Crystal, Symmetry, Functional, Result
Ba2ZrMoO6, I4/mmm, r2SCAN+U, elastic stiffness constant C11 311 GPa; elastic stiffness constant C12 120 GPa; elastic stiffness constant C13 86.0 GPa; elastic stiffness constant C33 313 GPa; elastic stiffness constant C44 61.9 GPa; elastic stiffness constant C66 126 GPa
Y3Ir2Ge3, "Cmcm, #63", DFT-r2SCAN, elastic stiffness constant C11 215 GPa; elastic stiffness constant C12 75.5 GPa; elastic stiffness constant C13 85.7 GPa; elastic stiffness constant C22 185 GPa; elastic stiffness constant C23 69.9 GPa; elastic stiffness constant C33 180 GPa
Ti5Co4Ga, "P4/mmm, #123", DFT-r2SCAN, elastic stiffness constant C11 247 GPa; elastic stiffness constant C12 95.0 GPa; elastic stiffness constant C13 116 GPa; elastic stiffness constant C33 228 GPa; elastic stiffness constant C44 93.0 GPa; elastic stiffness constant C66 91.0 GPa
Ca3SnSe4, "Cmmm, #65", r2SCAN+rVV10, elastic stiffness constant C11 98.5 GPa; elastic stiffness constant C12 18.5 GPa; elastic stiffness constant C13 46.8 GPa; elastic stiffness constant C22 126 GPa; elastic stiffness constant C23 18.1 GPa; elastic stiffness constant C33 95.5 GPa
CdC2O4·3H2O, "P-1, #2", r2SCAN+rVV10, elastic stiffness constant C11 87.7 GPa; elastic stiffness constant C12 22.8 GPa; elastic stiffness constant C13 23.4 GPa; elastic stiffness constant C22 47.0 GPa; elastic stiffness constant C23 24.9 GPa; elastic stiffness constant C33 38.0 GPa
Ca2AgFeO3Se, P4/nmm, DFT-r2SCAN, elastic stiffness constant C11 161 GPa; elastic stiffness constant C12 97.0 GPa; elastic stiffness constant C13 58.7 GPa; elastic stiffness constant C33 141 GPa; elastic stiffness constant C44 44.3 GPa; elastic stiffness constant C66 74.7 GPa
La3Rh2CuIn3, "P-62m, #189", DFT-r2SCAN, elastic stiffness constant C11 108 GPa; elastic stiffness constant C12 54.1 GPa; elastic stiffness constant C13 76.8 GPa; elastic stiffness constant C33 115 GPa; elastic stiffness constant C44 41.1 GPa
CsNaSe, P4/nmm, r2SCAN+rVV10, elastic stiffness constant C11 38.7 GPa; elastic stiffness constant C12 8.6 GPa; elastic stiffness constant C13 16.8 GPa; elastic stiffness constant C33 32.1 GPa; elastic stiffness constant C44 7.7 GPa; elastic stiffness constant C66 16.2 GPa
Cu2PdGa, "P4/mmm, #123", DFT-r2SCAN, elastic stiffness constant C11 191 GPa; elastic stiffness constant C12 161 GPa; elastic stiffness constant C13 137 GPa; elastic stiffness constant C33 193 GPa; elastic stiffness constant C44 65.9 GPa; elastic stiffness constant C66 81.7 GPa
Co(BF4)2, "C2/c, #15", r2SCAN+U+rVV10, elastic stiffness constant C11 40.7 GPa; elastic stiffness constant C12 17.0 GPa; elastic stiffness constant C13 10.8 GPa; elastic stiffness constant C22 19.1 GPa; elastic stiffness constant C23 5.0 GPa; elastic stiffness constant C33 20.3 GPa
C14H14N12O6Zn, "P-1, #2", r2SCAN+rVV10, elastic stiffness constant C44 13.8 GPa; elastic stiffness constant C55 14.1 GPa; elastic stiffness constant C66 5.3 GPa; elastic stiffness constant C14 5.9 GPa; elastic stiffness constant C15 4.4 GPa; elastic stiffness constant C16 -0.5 GPa
Ba2Ni2As2N, "C2/m, #12", DFT-r2SCAN, elastic stiffness constant C46 5.3 GPa